First-principles data

With r²SCAN+rVV10, we obtain for a bilayer of GaSe-type GaInS2 (S-In-Ga-S from the bottom) on PtSe2 midway between AbC AbbA and AbC BccB stacking (sites lettered from the bottom, anions in capitals, strained to a common lattice) (remark: not checked against measurements) an energy relative to AbC AbbA stacking of 13.63 meV per unit cell, an interlayer distance between facing atomic planes of 3.221 Å and a change in electrostatic potential from the bottom vacuum to the top vacuum of 456.9 mV.
Calculations on a bilayer of GaSe-type Ga2SSe (Se-Ga-Ga-S from the bottom) on PtSe2 in AbC CaaC stacking (sites lettered from the bottom, anions in capitals, strained to a common lattice) with optB86b-vdW (remark: not checked against measurements; sensitive to the choice of valence shells) yield an energy relative to AbC AbbA stacking of 76.59 meV per unit cell and an interlayer distance between facing atomic planes of 3.766 Å.
Calculations on a bilayer of GaSe-type Ga2SeTe (Te-Ga-Ga-Se from the bottom) on SnSe2 with its upper layer shifted 1/6 of the cell's long diagonal from AbC CaaC stacking (sites lettered from the bottom, anions in capitals, strained to a common lattice, AbC AbbA is at 1/3) with r²SCAN+rVV10 (remark: not checked against measurements; rough, as the gap is nearly or fully closed) yield an energy relative to AbC AbbA stacking of 52.30 meV per unit cell, an interlayer distance between facing atomic planes of 3.764 Å and a change in electrostatic potential from the bottom vacuum to the top vacuum of -134.3 mV.
With rev-vdW-DF2, we obtain for a parallel bilayer of GaSe-type AlSe on ZrS2 midway between AbC AbbA and AbC BccB stacking (sites lettered from the bottom, anions in capitals, strained to a common lattice) (remark: not checked against measurements; sensitive to the choice of valence shells) an energy relative to AbC AbbA stacking of 21.64 meV per unit cell and an interlayer distance between facing atomic planes of 3.202 Å.
With DFT-LDA, we obtain for a bilayer of GaSe-type GaInS2 (S-In-Ga-S from the bottom) on HfSe2 midway between AbC AbbA and AbC BccB stacking (sites lettered from the bottom, anions in capitals, strained to a common lattice) (remark: not checked against measurements) an energy relative to AbC AbbA stacking of 25.33 meV per unit cell, an interlayer distance between facing atomic planes of 3.022 Å and a change in electrostatic potential from the bottom vacuum to the top vacuum of 369.8 mV.
Calculations on a bilayer of GaSe-type GaInS2 (S-Ga-In-S from the bottom) on SnSe2 with its upper layer shifted 1/6 of the cell's long diagonal from AbC CaaC stacking (sites lettered from the bottom, anions in capitals, strained to a common lattice, AbC AbbA is at 1/3) with r²SCAN+rVV10 (remark: not checked against measurements) yield an energy relative to AbC AbbA stacking of 47.77 meV per unit cell, an interlayer distance between facing atomic planes of 3.543 Å and a change in electrostatic potential from the bottom vacuum to the top vacuum of -306.8 mV.